an O vacancy near the interface of amorphous HfO2 on amorphous Al2O3 (4.1 Å into the amorphous Al2O3 from interface 1, at a site bonded to 3 Al) was studied in DFT-HSE06 (remark: one site in one model; this method missed its lab check), where its A_iso(27Al) of the atom with the highest spin population, q = +1 equals 501.8 MHz.
an O vacancy with added H near the interface of Al2O3 on As-terminated In0.5Ga0.5As(001) (1.8 Å into the amorphous Al2O3 from interface 1, the upper As-terminated (001) face of In0.5Ga0.5As against Al2O3) was studied in DFT-HSE06 (remark: one site in one model; this method missed its lab check), where its A_iso(27Al) of the atom with the highest spin population, q = 0 equals 515.6 MHz.
the oxygen vacancy near the interface between amorphous Al2O3 and ZnO(11-20) (distance to interface 2 = 5.3 Å, in a-Al2O3, Al coordination number 3) was studied in DFT-HSE06 (remark: one site in one model; this method missed its lab check), where its A_iso(27Al) of the atom with the highest spin population, q = +1 equals 629.2 MHz.
an O vacancy near the interface of amorphous Al2O3 on monolayer MoS2 (distance to interface 2 = 5.3 Å, in a-Al2O3, Al coordination number 3) was studied in HSE06+D3(BJ) (remark: one site in one model; this method missed its lab check), where its A_iso(27Al) of the atom with the highest spin population, q = +1 equals 184.6 MHz.